With DFT (PBEsol), we obtain for ordered Mg0.75Cd0.25S (P-4m2, #115) a lowest optical phonon frequency at Γ (imaginary shown as negative) of 59.75 1/cm. Calculations on Cu2InScSe3S (P1) (on the lattice of Cu2InAlSe3S) with HSE06 hybrid DFT yield a lowest optical phonon frequency at Γ (imaginary shown as negative) of 48.08 1/cm. With PET-OMAD-S (machine-learned potential), we obtain for Hg4CdSSe4 (Imm2) a lowest optical phonon frequency at Γ (imaginary shown as negative) of 16.02 1/cm. Calculations on InAl2GaAs2Sb2 (Pm, #6) (+0.75% (010) biaxial strain) with r2SCAN meta-GGA yield a lowest optical phonon frequency at Γ (imaginary shown as negative) of 45.21 1/cm. With r2SCAN+rVV10, we obtain for HfWPtS6 (P3m1, #156) a lowest optical phonon frequency at Γ (imaginary shown as negative) of 23.34 1/cm. With r2SCAN meta-GGA, we obtain for Sr2PtAl (R3m, #160) (under uniaxial strain of -1% in the [11-20] direction) a lowest optical phonon frequency at Γ (imaginary shown as negative) of 66.42 1/cm. Calculations on HfVSn (I4/mmm, #139) with PET-MAD-S 1.6 (machine-learned potential) yield a lowest optical phonon frequency at Γ (imaginary shown as negative) of 69.90 1/cm. With r2SCAN meta-GGA, we obtain for tetragonal scheelite BiVO4 (uniaxially strained by +2% along [001], zero transverse strain) a lowest optical phonon frequency at Γ (imaginary shown as negative) of 27.76 1/cm, a relative permittivity ε_r (electronic contribution, averaged over directions) of 6.357, a mean long-wavelength refractive index of 2.521 and a birefringence (n_e − n_o) of -0.206. In the lab, unstrained BiVO4 (phase not stated) shows a refractive index of 2.45 (at 670 nm, mean index). Calculations on Pb2HfOS3 (Immm, #71) (in the unit cell of Ba2HfOS3) with DFT (PBEsol) yield a lowest optical phonon frequency at Γ (imaginary shown as negative) of -126.1 1/cm. Calculations on InGa5P3Sb3 (P3m1, #156) (P = 2 GPa) with DFT (PBEsol) yield a lowest optical phonon frequency at Γ (imaginary shown as negative) of 21.72 1/cm. With DFT (PBEsol), we obtain for Zn3MoO6 (R3, #146) (+2% (0001) biaxial strain) a lowest optical phonon frequency at Γ (imaginary shown as negative) of 57.61 1/cm, a relative permittivity ε_r (electronic contribution, averaged over directions) of 5.213, a mean long-wavelength refractive index of 2.283 and a birefringence (n_e − n_o) of -0.253. With DFT (PBEsol), we obtain for SrAg2S2 (P-3m1, #164) a lowest optical phonon frequency at Γ (imaginary shown as negative) of 65.52 1/cm. Calculations on SrMg2InSn (I4mm, #107) (under +5.4% shear between [110] and [001]) with HSE06 hybrid DFT yield a lowest optical phonon frequency at Γ (imaginary shown as negative) of 72.21 1/cm. Calculations on NaSbSe2 (R-3m, #166) (+0.75% (11-20) biaxial strain) with r2SCAN meta-GGA yield a lowest optical phonon frequency at Γ (imaginary shown as negative) of 40.73 1/cm. Calculations on CdCuAg4 (C2/m, #12) with PET-MAD-S 1.6 (machine-learned potential) yield a lowest optical phonon frequency at Γ (imaginary shown as negative) of 53.73 1/cm. With HSE06 hybrid DFT, we obtain for PdInBi (P6_3mc, #186) a lowest optical phonon frequency at Γ (imaginary shown as negative) of 34.25 1/cm. With DFT (PBEsol), we obtain for Mo3Sb (Pm-3n, #223) a lowest optical phonon frequency at Γ (imaginary shown as negative) of 107.3 1/cm. With DFT (PBEsol), we obtain for Pd5Sn (C2/m) a lowest optical phonon frequency at Γ (imaginary shown as negative) of 104.3 1/cm. Calculations on LaPtIn3 (I4mm, #107) (-2% (001) biaxial strain) with HSE06 hybrid DFT yield a lowest optical phonon frequency at Γ (imaginary shown as negative) of 37.44 1/cm. With PET-OMat-S (machine-learned potential), we obtain for Cd5Hg2S6Se (Imm2, #44) (under uniaxial strain of -2% in the [100] direction) a lowest optical phonon frequency at Γ (imaginary shown as negative) of 21.35 1/cm. With rVV10, we obtain for SeF6 (Im-3m, #229) (P = 8 GPa) a lowest optical phonon frequency at Γ (imaginary shown as negative) of -122.2 1/cm. Calculations on AgHg2GaTe4 (I-42m, #121) (+1.2% (001) biaxial strain) with PET-OMAD-S+D3(BJ) (machine-learned potential) yield a lowest optical phonon frequency at Γ (imaginary shown as negative) of 14.49 1/cm. With DFT (PBEsol), we obtain for LuSF (P4/nmm, #129) a lowest optical phonon frequency at Γ (imaginary shown as negative) of 81.71 1/cm. Calculations on InAl2As3 (Imm2, #44) (-1.2% (001) biaxial strain) with r2SCAN meta-GGA yield a lowest optical phonon frequency at Γ (imaginary shown as negative) of 69.87 1/cm, a Tr(κ_L)/3 at 300 K of 26.35 W/m-K and an average κ_L at 300 K (isotopically pure) of 26.41 W/m-K.